Q: What does r2SCAN+rVV10 with HSE06 band edges give for Ir on Mo's site in 2H-MoS2 (P63/mmc) (remark: such peaks were too low in GaN)?
A: The free-to-bound emission peak (radiative hole capture, initial q = -1) is 0.67 eV.

Task: estimate the rev-vdW-DF2//r2SCAN+rVV10 result for the reaction Si4H10(g) → Si2H5* + Si2H5* (dissociative adsorption) at two bonded surface atoms (bare Ge and bare Ge) on otherwise H-saturated Ge(110) (1.36 nm² cell) (remark: r2SCAN+rVV10 missed its lab check on barriers).
Answer: activation barrier from the adsorbed state 0.87 eV, relative energy of the transition state (zero = separated reactants) 0.31 eV, energy barrier of the reverse step 1.97 eV and overall energy barrier (largest rise from any state to a later one) 0.87 eV

Q: What does r2SCAN meta-GGA give for the Σ29 (730)[001] symmetric tilt grain boundary in bcc Fe (remark: not checked against measurements; r2SCAN probably overstates its magnetism)?
A: The work of separation is 3.49 J/m^2.

Q: What does ωB97M-V//ωB97X-D3(BJ) give for gaseous C2H5Br (name: bromoethane)?
A: The cation energy change on optimisation from the neutral molecule's geometry is -0.05 eV.

Task: estimate the harmonic transition-state theory on r2SCAN+rVV10//rev-vdW-DF2 result for the reaction N2H4* → NH2NH* + H* on Ru(0001) precovered with 0.6 cymene per nm² (1.59 nm² cell, cymene: p-cymene) (remark: the same calculation in rev-vdW-DF2 missed its lab check on clean surfaces' barriers; any barrier to entering the layer is left out).
Answer: log10 of the reactive sticking probability at 300 °C, assuming no blocking by the layer 0.0

Task: estimate the r2SCAN+rVV10 result for the reaction O-H* + Hf(NEtMe)4 → O-Hf(NEtMe)3* + HNEtMe (Hf(NEtMe)4 = tetrakis(ethylmethylamido)hafnium) at a full inhibitor layer of butylphosphonic acid (bound by BuPO3H2 + OH* → PC4H10O3* + H2O; 3.4 per nm²), less one molecule per cell, on amorphous SiO$_{2}$ with 4.1 OH/nm² (1.45 nm² cell) (remark: an unconfirmed saddle; one patch of a glass that a learned potential made; the slab has a lower form).
Answer: H–N distance of the forming or breaking bond in the activated complex 1.03 Å, Hf–O distance of the forming or breaking bond in the activated complex 2.96 Å, O–H distance of the forming or breaking bond in the activated complex 1.72 Å and Hf–N distance of the forming or breaking bond in the activated complex 2.42 Å

Task: estimate the r2SCAN on HSE06 geometries result for a Cr-for-Hf substitution in monoclinic hafnium oxide (charge +1, spin 1/2, about C1 symmetry, nucleus: O with 1 Cr at 2.07 Å and 3 Hf at 2.17 to 2.29 Å, 2.07 Å from the atom with the most spin).
Answer: electric quadrupole interaction constant eQV_zz/h of O-17 -2.70 MHz and atomic spin population (Voronoi partitioning) 0.002 electrons

Q: What does r2SCAN meta-GGA give for a freestanding [2$\bar{1}$$\bar{1}$0]-oriented nanowire, 0.79 nm in diameter, of hexagonal vanadium disilicide (VSi$_{2}$) (P6$_{2}$22) (18 atoms per repeat, as V6Si12, 300 K, current along the wire) (remark: not checked against measurements; partly reconstructed from the ideal cut; magnetic here, unlike the bulk, perhaps spuriously; functionals differ widely on its moments)?
A: The ballistic conductance at E − E$_{F}$ = -0.2 eV is 2.46 G₀, the ballistic conductance at E − E$_{F}$ = -0.1 eV is 2.56 G₀, the ballistic conductance at E − E$_{F}$ = +0.1 eV is 2.14 G₀ and the ballistic conductance at E − E$_{F}$ = +0.2 eV is 1.25 G₀.

Q: What does LC-ωPBE-D3(BJ)/SMD//B3LYP-D4 give for the scission of the Ga-N bond in [Ga(OH)$_{3}$-NH$_{2}$]⁻ (a model cluster for GaN in alkaline media) by OH⁻ in aqueous solution (3 further explicit waters, etchant at 1 mol/L, hydrolysis) (remark: this method missed its lab check; the change with temperature is unreliable; continuum solvation is poor at so high a charge; the metal has fewer neighbors than in many solids, so may react far more easily than its film; the metal may hold too few waters; ωB97M-V's barriers on metals are below measured ones)?
A: The decadic logarithm of the Eyring–Polanyi rate per bond in s⁻¹ at 80 °C with etchant at 1 mol dm⁻³ is 7.8.

Task: estimate the ωB97M-V//ωB97X-D3(BJ) result for the complex formed between RhCl3 and SiCl3 prior to the gas-phase abstraction yielding RhCl2 and SiCl4 (multiplicity = 2) (remark: not checked against measurements; a ground state's spin is unsure).
Answer: ΔH_298 with respect to the isolated reactants -259.8 kJ mol⁻¹

Task: estimate the r2SCAN meta-GGA result for an O atom (bonded to 1 In and 3 Zn at 2.01 to 2.18 Å) in amorphous indium zinc oxide with an atomic In:Zn ratio of 1:3 (defect-free, quenched sample 4) (remark: such values missed their lab check; a learned potential made the glass).
Answer: ¹⁷O QCC (C_Q) -1.74 MHz and quadrupole asymmetry parameter η 0.23

Task: estimate the HSE06+rVV10 on r2SCAN+rVV10 geometries result for one Co atom on free-standing monolayer 1H-WSe2 with two neighbouring Se vacancies in the upper face (where it lands from above, in a periodic sheet of 79 atoms).
Answer: top filled electronic level, measured from the vacuum level on the side where the atom sits -5.38 eV and absolute LUMO level on the vacuum scale, atom side -4.07 eV

Q: What does PBEsol on r2SCAN+rVV10 geometries give for the Sc-for-Al and O-for-N co-substitution pair at the (11$\bar{2}$0) 180° domain wall of wurtzite-structure AlN (the armchair inversion boundary, charge +1, defect at (0.333, 0.667, 0) and (-0.333, 0.333, 0) of the non-polar parent's cell, one defect per 107 Å² of wall, wall moving held flat) (remark: not checked against measurements; uncorrected for its images' field, which can attract the wall)?
A: The highest overall energy barrier for domain-wall motion past the defect in the easier direction is 2.039 eV and the largest overall uphill energy for the domain wall to get past the defect, harder of the two directions is 2.077 eV.

Q: What does r2SCAN meta-GGA give for the Si adatom on the Si-terminated C54 TiSi$_{2}$(011) surface (top atoms shifted to the lowest form found in the cut's own cell, with a the shortest axis and c the longest) (remark: not checked against measurements; its lowest form is Si vacancy plus 2 × Si adatom; this form of the face wouldn't be stable in equilibrium)?
A: The effective formation energy for the stoichiometric composition of the bulk at 300 °C, relative to that bulk is -0.51 eV.

Task: estimate the PBEsol on r2SCAN geometries result for a Ru-for-Ti substitution in cubic titanium nitride (TiN) (Fm$\bar{3}$m) (rich limits set by the pure elements or spontaneous vacancies, ignoring other compounds) (remark: not checked against measurements).
Answer: defect formation energy of dissolved Ru, Ti-rich chemical potentials, bulk Ru reference 3.96 eV and defect formation energy of dissolved Ru, N-rich chemical potentials, bulk Ru reference 1.42 eV

Task: estimate the r2SCAN meta-GGA result for a Ga atom (neighbours O at 1.82, 1.82, 1.85 and 1.91 Å; nearest metal In at 2.99 Å; 2.52 Å from the defect) at interstitial H (charge +1; as a hydroxyl; nearest metals Zn at 2.4 Å, Ga at 2.5 Å, Ga at 2.5 Å, In at 2.6 Å and In at 3.0 Å) in low-density non-crystalline InGaZnO$_{4}$ (mass density 5.53 g/cm³) (remark: not checked against measurements; a learned potential made the glass; without the cell's charged background, about 0.2 eV higher per unit of positive charge; with the core hole its sign may differ).
Answer: ΔE$_{B}$(Ga 1s, initial state) with respect to the pristine-film Ga average 0.65 eV and Ga 1s binding energy shift in the initial-state approximation, relative to the same atom without the defect 0.38 eV

Q: What does scalar-relativistic r2SCAN give for the isolated neutral Rh–Pt diatomic system (lowest electronic state found, the interaction energy over the bare nuclei's repulsion) (remark: not checked against measurements; lacks spin-orbit coupling, which matters here)?
A: The screening function χ at an internuclear separation of 1.8 Å is 5.07e-05, the screening function χ at an internuclear separation of 2 Å is -8.84e-05 and the screening function χ at an internuclear separation of 2.2 Å is -0.000139.

Q: What does ωB97M-V//ωB97X-D3(BJ) give for the gas-phase dissociation SiF(NH2)⁺ → Si(NH2) + F⁺ (remark: not checked against measurements)?
A: The D(0 K) is 14.45 eV.

Task: estimate the r2SCAN meta-GGA result for an O atom (bonded to 4 In; 2.58 Å from the defect) at interstitial H (charge +1; as a hydroxyl; nearest metals Ga at 2.4 Å, In at 2.5 Å, Ga at 2.5 Å, In at 2.5 Å and In at 2.6 Å) in amorphous In-Ga oxide (In:Ga = 3:1) (remark: such values missed their lab check; a learned potential made the glass; the structure isn't a minimum in HSE06).
Answer: ¹⁷O QCC (C_Q) -2.61 MHz and quadrupole asymmetry parameter η 0.59

Q: What does LAK ΔSCF on r2SCAN geometries give for an O atom (of a hydroxyl; neighbours Ga at 1.85 Å (which has 4 O), Zn at 2.01 Å (5 O); H at 0.966 Å; 0.97 Å from the defect) at interstitial H (charge +1; as a hydroxyl; nearest metals Ga at 2.5 Å, Zn at 2.6 Å, Ga at 2.8 Å, Ga at 3.4 Å and Zn at 3.5 Å) in amorphous gallium zinc oxide with an atomic Ga:Zn ratio of 5:1 (remark: a learned potential made the glass; includes a lasting rearrangement of the glass; without the cell's charged background, about 0.2 eV higher per unit of positive charge)?
A: The O 1s chemical shift in binding energy, referenced to the average of all O sites in the defect-free film is 1.39 eV.

Q: What does r2SCAN with HSE06 band edges give for a N-for-O substitution in rutile (titanium dioxide) (in the growth that favours it most, with chemical potentials relative to the elements of -1.03 eV for N and -3.54 eV for O) (remark: not checked against measurements)?
A: The formation energy in the +4 charge state with the Fermi level at the valence band maximum is -3.22 eV, the formation energy in the +2 charge state with the Fermi level at the valence band maximum is 0.07 eV, the formation energy in the +1 charge state with the Fermi level at the valence band maximum is 1.53 eV, the formation energy in the 0 charge state with the Fermi level at the valence band maximum is 2.48 eV, the formation energy in the -1 charge state with the Fermi level at the valence band maximum is 3.73 eV and the formation energy ΔE$_{f}$ with the Fermi level at the center of the bandgap is 2.05 eV.

Q: What does LAK + Landauer transport give for the Ir-on-Al point defect in the 52.2° asymmetric (3 $\bar{4}$ 0)//(2 $\bar{1}$1 10) Σ75 grain boundary of IrAl (CsCl structure) (lowest arrangement found, 1.49 antisite atoms per nm²) (remark: the same calculation in r2SCAN missed its lab check on pure metals' clean boundaries; a lower structure may exist; may not be converged)?
A: The specific resistance is 10.9 fΩ m², the mean electron reflectance is 75.4 % and the area-normalized Landauer conductance is 0.06918 ×10¹⁵ S/m².

Q: What does scalar-relativistic r2SCAN give for the isolated neutral Al–W diatomic system (lowest electronic state found, classical scattering by the repulsive part of the potential, by centre-of-mass energy) (remark: not checked against measurements)?
A: The transport cross section at 100 eV is 3.89 Å², the transport cross section at 300 eV is 2.36 Å², the transport cross section at 1000 eV is 1.20 Å² and the transport cross section at 3000 eV is 0.609 Å².

Q: What does PBE0-D3(BJ)//ωB97X-D3(BJ) give for the gas-phase dissociative ionization e⁻ + MoO2(NMe2)2 → MoO2(NMe2) + NMe2⁺ + 2 e⁻ (remark: not checked against measurements; a ground state's spin is unsure; the ion is taken intact, though it has a lower isomer)?
A: The 0 K thermochemical limit for the reaction is 11.97 eV.

Task: estimate the r2SCAN+rVV10 result for the reaction C2F3O2* + H2 → CF3COOH + H* at a full inhibitor layer of CF3COOH (bound by CF3COOH + NH2* → C2O2F3* + NH3; 3.4 per nm²) on amorphous Si$_{3}$N$_{4}$ surface with 4.3 NH$_{2}$ nm⁻² and 4.3 NH nm⁻² (1.16 nm² cell) (remark: this method missed its lab check on layers' densities and losses; its edge-sharing tetrahedra may be unusually reactive; one patch of a glass that a learned potential made; the slab has a lower form).
Answer: E$_{a}$ from the adsorbed state 1.99 eV, ΔE$_{TS}$ (vs. separated reactants) 1.89 eV, ΔE$_{r}$ for forming the adsorbed products from the non-interacting reactants 0.29 eV, overall reaction energy, separated reactants to separated products 1.17 eV and by-product desorption energy 0.88 eV

Q: What does r2SCAN meta-GGA give for a defect pair of a Cl-for-C substitution and interstitial N in 4H-silicon carbide (P6$_{3}$mc) (4H polytype, charge 0, Cs symmetry, local vibrational mode: the only one found about its light atoms)?
A: The KE(defect N)/KE(mode) is 0.72, the mode kinetic energy fraction on the larger contributor of 2 nearby C atoms is 0.07, the fraction of the mode's kinetic energy on a Si atom 1.69 Å from the defect's N atom is 0.06, the squared amplitude of the normalized mass-weighted eigenvector on a nearby C atom (smaller value of 2 such atoms) is 0.06, the fraction of the mode's kinetic energy on a Si atom 1.70 Å from the defect's N atom is 0.06 and the vibration angle of the defect's N atom with respect to the c-axis is 90 degrees.

Task: estimate the r2SCAN + Landauer transport result for interstitially dissolved H at the Σ3 (111)[1$\bar{1}$0] symmetric tilt grain boundary in CsCl-type RuAl (3.24 solute atoms per nm²) (remark: this method missed its lab check on pure metals' clean boundaries; may not be converged).
Answer: excess specific resistance relative to the clean boundary 0.090 fΩ m², specific resistance 1.59 fΩ m², mean electron reflectance 68.8 % and area-normalized Landauer conductance 0.4319 ×10¹⁵ S/m²

Q: What does HSE06 on r2SCAN+rVV10 geometries give for polar orthorhombic (Pca21) HfO$_{2}$ with Ca on 3.12% of the cation sites and compensating vacancies on 1.56% of the O sites (clamped to the polar phase's (001) plane at -2% biaxial strain, in its own lowest orientation, one quasi-random Hf31CaO63 cell) (remark: not checked against measurements)?
A: The energy relative to the polar orthorhombic Pca2_1 film is -34.7 meV per formula unit.

Task: estimate the ωB97X-D3(BJ) result for the gas-phase reaction SiCl3(CH2CH2CH3) + B(OH)(OSiH3)2 → SiCl2(CH2CH2CH3)(OB(OSiH3)2) + HCl (second reactant: a molecular model of boron's hydroxyl; surface modeled: silica).
Answer: Si–O internuclear separation for the new bond in the first-listed product 1.63 Å, Mayer bond order (MBO) of the newly formed Si–O bond in the first product 1.15, Hirshfeld charge q(Si) at the first product's reaction site 0.44 e, length of the newly formed H–Cl bond in the second product 1.28 Å and MBO(H–Cl) for the new bond in the second product 0.99

Task: estimate the r2SCAN meta-GGA result for Si on Ga's site next to a vacancy of As in zinc-blende GaAs (F-43m) (net spin 0 μB at charge 0 and 1 μB at charge -1) (remark: the same atoms are lower as another defect; other motions may carry the capture; one vibration describes it poorly; such barriers missed their lab check, and real ones can be far lower).
Answer: non-radiative hole-capture barrier by Marcus theory, starting from charge state -1 0.15 eV

Task: estimate the r2SCAN+SOC + Boltzmann transport with a constant mean free path result for PtHg4 (Im-3m) (r2SCAN structure) (remark: the same calculation in r2SCAN missed its lab check).
Answer: ordinary R$_{H}$ (295 K, B → 0) 27.1 ×10⁻¹⁰ m³/C

Task: estimate the DFT (PBEsol) result for Sc-doped rocksalt GaN with 4.17% of the cation sites substituted (stress-free, one quasi-random Ga46Sc2N48 cell).
Answer: unit-cell edge length a 4.233 Å